Calculated properties

r2SCAN ΔSCF on r2SCAN+rVV10 geometries gives a C atom (in CH2O; bonded to 2 H and O, and to O of the surface) of reacted HCHO (turned into CH3O2 (with OH from the slab, on Hf)) on amorphous HfO2 bearing 6.7 OH groups per square nanometer (at a coverage of 0.84/nm²) (remark: not checked against measurements; one small patch, and a learned potential made the glass; other products may be lower) a C 1s core-electron binding energy shift (ΔCEBE) relative to C attached to 2 H and O in an isolated HCHO molecule of -2.71 eV, an initial-state part of the C 1s shift (relative to C bonded to 2 H and O in gaseous HCHO) of -0.63 eV and a final-state (screening) part of the C 1s shift (relative to C bonded to 2 H and O in gaseous HCHO) of -2.08 eV. PBEsol ΔSCF on r2SCAN+rVV10 geometries gives a C atom (in C5H5Mg; bonded to H, 2 C and Mg; one of 5 alike) of reacted MgCp2 (split into C5H5Mg (on O) and C5H5 (on Si)) on dried a-SiO2 slab with a free OH coverage of 1.4 nm⁻² and strained Si exposed at the surface (at a coverage of 0.69/nm²) (remark: not checked against measurements; one small patch, and a learned potential made the glass; the surface is metastable, as it has a lower form; other products may be lower) a chemical shift of the C 1s binding energy against C with H, 2 C and Mg neighbours in magnesocene vapour of 0.25 eV. r2SCAN ΔSCF on r2SCAN+rVV10 geometries gives a C atom (bonded to 3 H and N; one of 10 alike) of intact adsorbed Ta(NMe2)5 on bare TiN (100) substrate (at a coverage of 0.86/nm²) (remark: not checked against measurements; the hole is probably overscreened in this small cell) a C 1s core-electron binding energy shift ΔCEBE relative to C with 3 H and N as bonded neighbours in Ta(NMe2)5 vapour, after adding the work function of the surface without the adsorbate of -1.76 eV and a final-state (screening) part of the C 1s shift (relative to C bonded to 3 H and N in gaseous Ta(NMe2)5, after adding the adsorbate-free surface's work function) of -1.93 eV. r2SCAN ΔSCF on r2SCAN+rVV10 geometries gives a C atom (bonded to O and Co, and to O of the surface) of intact adsorbed CoCp(CO)2 on Ir(111) surface with a 1/4 ML (2×2) oxygen overlayer in fcc hollow sites (at a coverage of 0.98/nm²) (remark: not checked against measurements; partly dissociated, with a bond stretched by over 18%; at best metastable, as a reacted form is lower; a bond of the surface opens) a shift in carbon 1s binding energy from that of carbon bonded to oxygen and cobalt in dicarbonyl(cyclopentadienyl)cobalt vapour, once the work function of the surface without the adsorbate is added of -0.92 eV, an initial-state part of the C 1s shift (relative to C bonded to O and Co in gaseous CoCp(CO)2, after adding the adsorbate-free surface's work function) of 1.58 eV and a final-state (screening) part of the C 1s shift (relative to C bonded to O and Co in gaseous CoCp(CO)2, after adding the adsorbate-free surface's work function) of -2.50 eV. r2SCAN ΔSCF on r2SCAN+rVV10 geometries predicts that a C atom (in C2H2; bonded to H and C, and to Al of the surface) of reacted C2H2 (turned into C2H3O (with OH from the slab, on Al)) on amorphous Al2O3 bearing 7.2 OH groups per square nanometer (at a coverage of 0.90/nm²) (remark: not checked against measurements; one small patch, and a learned potential made the glass; the surface is metastable, as it has a lower form; other products may be lower) has a C 1s core-level shift with respect to C bound to H and another C in gaseous C2H2 of -3.28 eV, an initial-state part of the C 1s shift (relative to C bonded to H and C in gaseous C2H2) of -1.40 eV and a final-state (screening) part of the C 1s shift (relative to C bonded to H and C in gaseous C2H2) of -1.88 eV. HSE06 ΔSCF on r2SCAN+rVV10 geometries gives a C atom (bonded to 3 H and Ga; one of 3 alike) of intact adsorbed GaMe3 on p(2×2) asymmetric-dimer reconstruction of clean Si(100) (at a coverage of 0.85/nm²) (remark: not checked against measurements; at best metastable, as a reacted form is lower) a C 1s core-level shift (CLS) referenced to C with 3 H and one Ga as bonded neighbors in the free TMGa molecule of -2.30 eV. PBEsol ΔSCF on r2SCAN+rVV10 geometries predicts that a C atom (bonded to 3 H and C; one of 2 alike) of intact adsorbed Ru(EtCp)2 on Ru(0001) slab with an ordered (2×2) overlayer of O adatoms in threefold hcp positions (¼ monolayer) (at a coverage of 0.99/nm²) (remark: not checked against measurements; the hole is probably overscreened in this small cell) has a core-level C 1s binding-energy shift (relative to C bonded to 3 H and C in gaseous Ru(EtCp)2, after adding the adsorbate-free surface's work function) of -0.18 eV. PBEsol ΔSCF on r2SCAN+rVV10 geometries predicts that a C atom (in C2H6N; bonded to 3 H and N; one of 2 alike) of the adsorbed product of the step SiMe3(NMe2) → SiMe3* + NMe2* on bare GaN(10-10) (coverage 1.01 per nm²) (remark: not checked against measurements; the product may have lower forms) has an EB(C 1s) − EB(C 1s of C bonded to 3 H and one N in SiMe3(NMe2) gas) of -1.28 eV. r2SCAN ΔSCF on r2SCAN+rVV10 geometries predicts that a C atom (in C2H5Zn; bonded to 3 H and C) of reacted ZnEt2 (split into C2H5Zn (on Cu) and C2H5 (on Cu)) on bare Cu(111) surface (at a coverage of 0.67/nm²) (remark: not checked against measurements; other products may be lower) has a C 1s core-level shift vs. C bonded to 3 H and C in gaseous DEZ (adsorbate-free surface work function added) of -1.21 eV, an initial-state part of the C 1s shift (relative to C bonded to 3 H and C in gaseous ZnEt2, after adding the adsorbate-free surface's work function) of 0.57 eV and a final-state (screening) part of the C 1s shift (relative to C bonded to 3 H and C in gaseous ZnEt2, after adding the adsorbate-free surface's work function) of -1.78 eV. PBEsol ΔSCF on r2SCAN+rVV10 geometries predicts that a C atom (bonded to 3 H and Si; one of 3 alike) of intact adsorbed SiMe3(OH) on CoSi2(111) without adsorbates, its outer trilayer consisting of one Co plane between two Si planes (at a coverage of 0.91/nm²) (remark: not checked against measurements; the hole is probably overscreened in this small cell) has a core-level C 1s binding-energy shift (relative to C bonded to 3 H and Si in gaseous SiMe3(OH), after adding the adsorbate-free surface's work function) of -0.11 eV. PBEsol ΔSCF on r2SCAN+rVV10 geometries predicts that a C atom (in CH3; bonded to 3 H, and to Si and Ti of the surface) of reacted GaMe3 (split into C2H6Ga (on Si and Ti) and CH3 (on Si and Ti)) on bare C54-TiSi2(001) (coverage 0.64 per nm²) (remark: not checked against measurements; the thin slab distorts; the surface is metastable, as it has a lower form; other products may be lower) has a chemical shift ΔEb of the C 1s core level, vacuum-referenced by adding the adsorbate-free surface's work function, relative to C bound to 3 H and Ga in an isolated Ga(CH3)3 molecule of -1.39 eV. PBEsol ΔSCF on HSE06 geometries gives a C atom (bonded to 1 C at 1.64 Å and 3 Si at 1.90 to 1.93 Å; 2.6 Å from the defect's centre; 1.3 Å into the 4H-SiC from the interface at the Si face (0001) of 4H-SiC) at a regular C-C bond with added H (charge +1; 0.2 Å into the 4H-SiC from the interface at the Si face (0001) of 4H-SiC) in a stack of model 4 of the polar SiO2/4H-SiC interfaces (remark: atoms' shifts narrowly missed their lab check; one small model of the interface; the passivant doesn't stay bonded at the defect) a C 1s XPS peak shift toward higher binding energy relative to the mean line inside defect-free 4H-SiC of 0.98 eV, a C 1s core-level shift in the initial-state approximation, relative to the average for atoms inside the 4H-SiC in the absence of the defect of 0.87 eV and a C 1s binding energy shift due to final-state effects, relative to the average inside the 4H-SiC with the defect absent of 0.11 eV. PBEsol ΔSCF on r2SCAN+rVV10 geometries gives a C atom (in C2H6Ga; bonded to 3 H and Ga; one of 2 alike) of reacted GaMe3 (split into C2H6Ga (on Al) and CH3 (on Al)) on bare Al(111) (coverage 0.91 per nm²) (remark: not checked against measurements; other products may be lower) a chemical shift ΔEb of the C 1s core level, vacuum-referenced by adding the adsorbate-free surface's work function, relative to C bound to 3 H and Ga in an isolated Ga(CH3)3 molecule of -2.04 eV. r2SCAN ΔSCF on r2SCAN+rVV10 geometries gives a C atom (bonded to 3 H and C; one of 2 alike) of intact adsorbed iPrOH on bare Ge(100), with buckled dimers (p(2×2)) (coverage 0.78 per nm²) (remark: not checked against measurements) a core-level C 1s binding-energy shift (relative to C bonded to 3 H and C in gaseous iPrOH) of -0.74 eV, an initial-state part of the C 1s shift (relative to C bonded to 3 H and C in gaseous iPrOH) of 1.04 eV and a final-state (screening) part of the C 1s shift (relative to C bonded to 3 H and C in gaseous iPrOH) of -1.78 eV. RPBE ΔSCF on r2SCAN+rVV10 geometries predicts that a C atom (in C5H4; bonded to H and 2 C, and to 2 Mo of the surface; one of 2 alike) of the adsorbed product of the step C5H5* → C5H4* + H* (earlier: Cp is adsorbed alone) on bare Mo(110) (coverage 0.89 per nm²) (remark: not checked against measurements; the product may have lower forms) has a core-level C 1s binding-energy shift (relative to C bonded to H and 2 C in gaseous CpH, 1.35 and 1.46 Å from its heavy neighbours, after adding the adsorbate-free surface's work function) of -1.15 eV. PBEsol ΔSCF on r2SCAN+rVV10 geometries predicts that a C atom (bonded to 2 Ni and 3 Al of the surface) of reacted CF (split into C (on Al and Ni) and F (on Al)) on bare NiAl (110) substrate (at a coverage of 1.08/nm²) (remark: not checked against measurements; other products may be lower) has a carbon 1s core-electron binding energy shift (ΔCEBE) from C bonded to 4 H in gaseous CH4, after addition of the work function of the surface without adsorbate of -3.21 eV. PBEsol ΔSCF on r2SCAN+rVV10 geometries predicts that a C atom (bonded to 3 H and C; 3.0 Å above the adsorbate-free surface's top heavy atom; one of 2 alike) of intact adsorbed AlEt3 on bare Pnma-NiSi(010) (shortest cell edge along b) (at a coverage of 0.89/nm²) (remark: not checked against measurements; the thin slab distorts; the surface is metastable, as it has a lower form; at best metastable, as a reacted form is lower) has a core-level C 1s binding-energy shift (relative to C bonded to 3 H and C in gaseous AlEt3, after adding the adsorbate-free surface's work function) of -1.49 eV. r2SCAN ΔSCF on r2SCAN+rVV10 geometries gives a C atom (bonded to 3 H and In; C-In 2.16 Å) of intact adsorbed (3-dimethylaminopropyl)dimethylindium on bare amorphous InGaZnO4 (coverage 0.86 per nm²) (remark: not checked against measurements; one small patch, and a learned potential made the glass; partly dissociated, with a bond stretched by over 18%; at best metastable, as a reacted form is lower) a core-level C 1s binding-energy shift (relative to C bonded to 3 H and In in gaseous InMe2(dmp)) of 1.35 eV, an initial-state part of the C 1s shift (relative to C bonded to 3 H and In in gaseous InMe2(dmp)) of 2.22 eV and a final-state (screening) part of the C 1s shift (relative to C bonded to 3 H and In in gaseous InMe2(dmp)) of -0.87 eV. r2SCAN ΔSCF on r2SCAN+rVV10 geometries predicts that a C atom (in C6H16HfN2; bonded to 3 H and N; one of 2 alike) of the adsorbed product of the step N-H* + N-Hf(NEtMe)3* → (N)2Hf(NEtMe)2* + HNEtMe (earlier: Hf(NEtMe)4 binds at N-H and loses NEtMe as HNEtMe) on β-Si3N4(0001) with 6.0 NH2 and 6.0 NH per nm² (coverage 0.67 per nm²) (remark: not checked against measurements; the product may have lower forms) has a C 1s CLS (reference: C bound to 3 H and 1 N in gas-phase TEMAHf) of -1.07 eV, an initial-state component of the C 1s XPS chemical shift relative to carbon bonded to 3 H and N in gaseous tetrakis(ethylmethylamido)hafnium of -0.41 eV and a final-state contribution to the C 1s core-level shift relative to C bonded to 3 H and N in gas-phase Hf(NEtMe)4 of -0.66 eV.